DFT results

According to r²SCAN, Sb substituting for Sn (site 1 of 3) in La2Pd3ZnSn4 in C222 (1 in 12) has a density of states within about 0.4 eV of the Fermi level of 0.423 states/eV per atom.

At the r²SCAN level, B substituting for C (site 3 of 7) in SiC in Cm (14.3% B) shows a density of states within about 0.4 eV of the Fermi level of 0.126 states/eV per atom.

According to r²SCAN, a neutral gallium vacancy defect (Vac_{Ga}) in BaGa2Ge2 in Cmcm, no. 63 (30-atom simulation cell) has a density of states within about 0.4 eV of the Fermi level of 0.241 states/eV per atom.

At the SCAN+rVV10 level, a germanium-for-carbon substitution (Ge_{C}) in LaCo3CuC in P6/mmm, no. 191 (1/6 substitution) shows a density of states within about 0.4 eV of the Fermi level of 0.736 states/eV per atom.